## Pb$_3$Zr$_2$TiO$_9$ in Pm, (010) in-plane biaxial strain of +1.6%, no out-of-plane cell relaxation
r2SCAN results
mean distance to the nearest neighbour: 2.056 Å
shortest distance from Zr to its first shell of neighbours: 1.993 Å
longest distance from Zr to its first shell of neighbours: 2.333 Å

## α-cesium tin bromide, biaxially strained by +2.4% in the (111) plane
PET-MAD-S 1.6 (machine-learned potential) results
volume: 40.2 Å³/atom